Calculated properties

| Formula | Space group | System | Functional | Result | experiment |
|---|---|---|---|---|---|
| BeMg2Te3 | Cmc21, No. 36 | - | HSE06 hybrid DFT | onset of strong absorption (10 per μm) 4.045 eV; reflectance at 589 nm 18.71 %; refractive index at 589 nm 2.525; extinction coefficient at 589 nm 0.000; extinction coefficient at 193 nm 2.548 | - |
| CdAs2 | I4122, No. 98 | - | mBEEF | onset of strong absorption (10 per μm) 1.824 eV; reflectance at 589 nm 42.31 %; refractive index at 589 nm 4.552; extinction coefficient at 589 nm 0.857; refractive index at 193 nm 1.292; extinction coefficient at 193 nm 2.234 | - |
| BiF3 | Cmcm, No. 63 | - | GW (G₀W₀@HSE06) | onset of strong absorption (10 per μm) 8.027 eV; reflectance at 589 nm 7.326 %; refractive index at 589 nm 1.742; extinction coefficient at 589 nm 0.000; refractive index at 193 nm 2.012; extinction coefficient at 193 nm 0.000 | BiF3 (cubic, Fm-3m): refractive index 1.74 (at 589 nm) |
| AlHf2NbO8 | I-4m2, No. 119 | - | SCAN | onset of strong absorption (10 per μm) 4.509 eV; reflectance at 589 nm 13.59 %; refractive index at 589 nm 2.167; extinction coefficient at 589 nm 0.000; refractive index at 193 nm 2.696; extinction coefficient at 193 nm 0.782 | - |
| Al5InP2As4 | P3m1, No. 156 | - | HSE06 hybrid DFT | onset of strong absorption (10 per μm) 3.307 eV; reflectance at 589 nm 26.79 %; refractive index at 589 nm 3.146; extinction coefficient at 589 nm 0.012; refractive index at 193 nm 1.814; extinction coefficient at 193 nm 2.990 | - |
| CsMg3ZnPAs2 | Pmm2, No. 25 | biaxial ε_∥ = -0.5%, (010) plane | SCAN0 | onset of strong absorption (10 per μm) 3.704 eV; reflectance at 589 nm 20.84 %; refractive index at 589 nm 2.680; extinction coefficient at 589 nm 0.000; refractive index at 193 nm 1.995; extinction coefficient at 193 nm 2.504 | - |
| Al4GeO4 | Cmc21, No. 36 | - | r²SCANh | onset of strong absorption (10 per μm) 4.604 eV; reflectance at 589 nm 11.57 %; refractive index at 589 nm 2.031; extinction coefficient at 589 nm 0.000; refractive index at 193 nm 1.911; extinction coefficient at 193 nm 1.615 | - |
| ZnTiO3 | Pnma | on the lattice of CdTiO3 | evGW@r²SCAN | onset of strong absorption (10 per μm) 4.598 eV; reflectance at 589 nm 15.62 %; refractive index at 589 nm 2.307; extinction coefficient at 589 nm 0.000; refractive index at 193 nm 1.888; extinction coefficient at 193 nm 1.606 | - |